A neutral C interstitial in Y4GeBiSe2 (space group P2/m) (32-atom cell, from the pure elements) was studied in rev-vdW-DF2 (remark: doubtful: it includes the strain energy of another functional's geometry), where its formation energy E_f equals 2.06 eV.

Pt-site Ni (site 4 of 7) in Cu5Pt7 (space group P4mm) (14.3% Ni-doped) was studied in r2SCAN, where its D(E) averaged from about 0.4 eV below to about 0.4 eV above E_F equals 0.857 states/eV per atom, its DOS spin polarization near E_F equals -14.78 %, its net magnetic moment of the simulation cell (spin only) equals 1.506 Bohr magnetons and its maximum local spin moment equals 0.860 Bohr magnetons.